First-principles data

Calculations on CuAg2AsTe4 [I-4] with HSE06 yield a calculated band gap of 0.00 eV.

Calculations on RuHfB2 [Pnma] with r2SCAN yield a density of 11.13 g/cm³, an energy above competing phases of 45 meV/atom, a cohesive energy of 7.04 eV/atom and a states at Fermi level of 0.18 per eV per atom.

With r2SCAN, we obtain for the neon interstitial (Ne_{i}) in Pt2Ni13 [P-1] a volume that one added Ne atom takes up of 9.9 Å³ and a change of the cell's net moment with one Ne atom added of 0.29 μB.

Calculations on the (101) surface of Ir2NbAl [I4/mmm] with r2SCAN yield a surface energy of 2.42 J/m².

With r2SCAN, we obtain for the (110) surface of AgCoZr4 [P4/mmm] (slab: large) an adsorption energy of F by r2SCAN of -2.881 eV.

With r2SCAN+rVV10, we obtain for DyNaS2 [R-3m] a bulk modulus of 52 GPa.

Calculations on the (10-14) surface of Pd3Ca2Ge [R-3m] with r2SCAN yield a surface energy of 1.05 J/m².

With r2SCAN, we obtain for L12 Ni3Mn [Pm-3m] a mean energy of a set of vacancies of 2.12 eV.

Calculations on Ir3Ho2Dy2 [R-3m] with r2SCAN yield a density of 13.31 g/cm³, an energy above competing phases of -3 meV/atom and a states at Fermi level of 0.42 per eV per atom.

Calculations on the (11-20) surface of CdAlBiTe [R3m] with r2SCAN yield a surface energy of 0.35 J/m².

Calculations on SrCa2O3 [P-3m1] with HSE06 yield a net moment of 0.00 μB per atom.

Calculations on Y4SbO16P3 [P1] (treated as non-magnetic) with r2SCAN yield a calculated least direct gap of 4.17 eV.